Calculations on the point defect V_Ga^{0} in orthorhombic YCu3Ga2 (Cmmm) (36-atom supercell) with r2SCAN meta-GGA yield an average outward movement of the atoms coordinating the defect site of -0.050 Å and a largest displacement of a host atom of 0.166 Å.
Calculations on the point defect V_Ga^{0} (site 2 of 5) in rhombohedral InGa5AlAs7 (R3m) (42-atom supercell) with r2SCAN meta-GGA yield an average outward movement of the atoms coordinating the defect site of -0.145 Å and a largest displacement of a host atom of 0.201 Å.
Calculations on the point defect V_Sb^{0} (site 3 of 3) in triclinic In2GaAl3Sb6 (P1) (36-atom supercell) with r2SCAN meta-GGA yield an average outward movement of the atoms coordinating the defect site of -0.272 Å and a largest displacement of a host atom of 1.151 Å.
With HSE06 hybrid DFT, we obtain for the point defect V_Zn^{0} in triclinic zinc metatitanate (P-1) (30-atom supercell) an average outward movement of the atoms coordinating the defect site of 0.114 Å and a largest displacement of a host atom of 0.372 Å.
With r2SCAN meta-GGA, we obtain for the point defect V_Co^{0} in tetragonal MgCoNi2N (P4/mmm) (30-atom supercell) an average outward movement of the atoms coordinating the defect site of -0.003 Å and a largest displacement of a host atom of 0.164 Å.
With r2SCAN+rVV10, we obtain for the point defect V_Se^{0} (next to 2 Sn and 1 Ti) in monoclinic TiSn2PtSe8 (P2/m) (24-atom supercell) an average outward movement of the atoms coordinating the defect site of 0.076 Å and a largest displacement of a host atom of 0.347 Å.
With r2SCAN meta-GGA, we obtain for a neutral Ir-on-Ta antisite in TaNb2Ir (P42/mmc) (32-atom cell) an average outward movement of the atoms coordinating the defect site of -0.009 Å and a largest displacement of a host atom of 0.056 Å.
Calculations on the point defect V_W^{0} (site 1 of 4) in trigonal W2SSe3 (P3m1) (48-atom supercell) with r2SCAN+rVV10 yield an average outward movement of the atoms coordinating the defect site of -0.016 Å and a largest displacement of a host atom of 0.095 Å.
Calculations on the point defect V_F^{0} (site 3 of 3) in orthorhombic CsY2F7 (Cmmm) (40-atom supercell) with HSE06 hybrid DFT yield an average outward movement of the atoms coordinating the defect site of -0.021 Å and a largest displacement of a host atom of 0.089 Å.
Calculations on a neutral S-on-Te antisite (site 2 of 2) in Pb4SSeTe2 (P2/m) (32-atom cell) with r2SCAN meta-GGA yield an average outward movement of the atoms coordinating the defect site of -0.143 Å and a largest displacement of a host atom of 0.161 Å.
Calculations on the point defect V_Co^{0} in tetragonal CoNi2AgAl4 (P4/mmm) (32-atom supercell) with r2SCAN meta-GGA yield an average outward movement of the atoms coordinating the defect site of -0.065 Å and a largest displacement of a host atom of 0.066 Å.
With r2SCAN meta-GGA, we obtain for a neutral Se vacancy (site 2 of 3) in Y6AsSe5 (C2/m) (36-atom cell) an average outward movement of the atoms coordinating the defect site of -0.046 Å and a largest displacement of a host atom of 0.068 Å.
With r2SCAN meta-GGA, we obtain for the point defect Ir_Sc^{0} in cubic Laves phase ScIr2 (24-atom supercell) an average outward movement of the atoms coordinating the defect site of -0.063 Å and a largest displacement of a host atom of 0.207 Å.
Calculations on the point defect V_Sb^{0} (site 5 of 7) in trigonal In2Al6AsSb7 (P3m1) (48-atom supercell) with r2SCAN meta-GGA yield an average outward movement of the atoms coordinating the defect site of -0.376 Å and a largest displacement of a host atom of 0.656 Å.
Calculations on the point defect V_Co^{0} in tetragonal Mg2Ir5CoB2 (P4/mbm) (40-atom supercell) with r2SCAN meta-GGA yield an average outward movement of the atoms coordinating the defect site of -0.052 Å and a largest displacement of a host atom of 0.116 Å.
With r2SCAN meta-GGA, we obtain for a neutral Ga vacancy (4-fold site) in La2Ag4InGa3 (P-4m2) (30-atom cell) an average outward movement of the atoms coordinating the defect site of 0.017 Å and a largest displacement of a host atom of 0.106 Å.
Calculations on a neutral vanadium antisite on the niobium site in monoclinic Nb2V5Mo5 (C2/m) (36-atom supercell) with r2SCAN meta-GGA yield an average outward movement of the atoms coordinating the defect site of -0.034 Å and a largest displacement of a host atom of 0.046 Å.
Calculations on the point defect V_Ni^{0} in monoclinic Fe3PtPd2Ni2 (Cm) (32-atom supercell) with DFT (PBEsol) yield an average outward movement of the atoms coordinating the defect site of -0.002 Å and a largest displacement of a host atom of 0.057 Å.
With r2SCAN meta-GGA, we obtain for a neutral N vacancy (site 2 of 2) in NaAgN2O4 (Fdd2) (32-atom cell) an average outward movement of the atoms coordinating the defect site of -0.590 Å and a largest displacement of a host atom of 0.824 Å.
Calculations on a neutral Ga-on-Au antisite in SrAu2ZnGa (I-4m2) (25-atom cell) with r2SCAN meta-GGA yield an average outward movement of the atoms coordinating the defect site of -0.108 Å and a largest displacement of a host atom of 0.149 Å.
Calculations on the point defect V_Zn^{0} in tetragonal ZnNi2Se4 (I41/amd) (28-atom supercell) with r2SCAN meta-GGA yield an average outward movement of the atoms coordinating the defect site of 0.012 Å and a largest displacement of a host atom of 0.046 Å.
Calculations on the point defect V_Cu^{0} in tetragonal Rh3Cu (I4/mmm) (32-atom supercell) with r2SCAN meta-GGA yield an average outward movement of the atoms coordinating the defect site of -0.029 Å and a largest displacement of a host atom of 0.030 Å.
Calculations on the point defect V_Sn^{0} in monoclinic SnSi6 (C2/m) (42-atom supercell) with r2SCAN meta-GGA yield an average outward movement of the atoms coordinating the defect site of -0.239 Å and a largest displacement of a host atom of 0.585 Å.
With r2SCAN meta-GGA, we obtain for the point defect V_In^{0} in cubic Na3AuIn2 (Fd-3m) (24-atom supercell) an average outward movement of the atoms coordinating the defect site of -0.056 Å and a largest displacement of a host atom of 0.219 Å.
Calculations on the point defect V_Sr^{0} in double perovskite Sr2CoNbO6 (Fm-3m) (40-atom supercell) with r2SCAN meta-GGA yield an average outward movement of the atoms coordinating the defect site of 0.077 Å and a largest displacement of a host atom of 0.145 Å.
With r2SCAN+D3(BJ), we obtain for the point defect V_Ti^{0} (site 3 of 3) in trigonal Ti3S5Te (P3m1) (36-atom supercell) an average outward movement of the atoms coordinating the defect site of -0.021 Å and a largest displacement of a host atom of 0.192 Å.
Calculations on the point defect Sn_Hf^{0} (14-fold site) in hexagonal Hf5Sn4 (P63/mcm) (36-atom supercell) with r2SCAN meta-GGA yield an average outward movement of the atoms coordinating the defect site of 0.021 Å and a largest displacement of a host atom of 0.146 Å.
With r2SCAN meta-GGA, we obtain for a neutral Li vacancy in Li2HgSiSe4 (I-42m) (32-atom cell) an average outward movement of the atoms coordinating the defect site of -0.127 Å and a largest displacement of a host atom of 0.139 Å.
With r2SCAN meta-GGA, we obtain for a neutral La vacancy in La2Cu3MnGe4 (P-4m2) (30-atom cell) an average outward movement of the atoms coordinating the defect site of -0.028 Å and a largest displacement of a host atom of 0.089 Å.
With r2SCAN meta-GGA, we obtain for the point defect Mo_Pd^{0} in cubic Ti2MoPd (Fm-3m) (32-atom supercell) an average outward movement of the atoms coordinating the defect site of -0.036 Å and a largest displacement of a host atom of 0.036 Å.
Calculations on a neutral Cu vacancy (site 2 of 4) in AuCu7Sn8 (P-3m1) (48-atom cell) with r2SCAN meta-GGA yield an average outward movement of the atoms coordinating the defect site of -0.071 Å and a largest displacement of a host atom of 0.089 Å.
Calculations on the point defect V_Sr^{0} in rhombohedral SrRu2IrGa4 (R-3m) (32-atom supercell) with r2SCAN meta-GGA yield an average outward movement of the atoms coordinating the defect site of -0.115 Å and a largest displacement of a host atom of 0.123 Å.